Computed values

ordered Hf₀.₅Zr₀.₅N [P4/mmm], uniaxially strained by -1% along [100] by SevenNet-0 (machine-learned potential) -> frequency of the lowest Γ-point optical mode (negative values denote imaginary frequencies) -56.45 1/cm
GaLu3O6 [R3] by GGA-PBEsol -> atomic volume 12.5 Å^3/atom
ordered Mg₀.₅Zn₀.₅S [P4/mmm] by r²SCAN -> atomic volume 16.9 Å^3/atom
Mg₂ZnPb₂ [P2/c] by PET-OMAD-S (machine-learned potential) (remark: doubtful: it relaxed to a cell whose proportions differ from the given one's by over 8%) -> frequency of the lowest Γ-point optical mode (negative values denote imaginary frequencies) 15.13 1/cm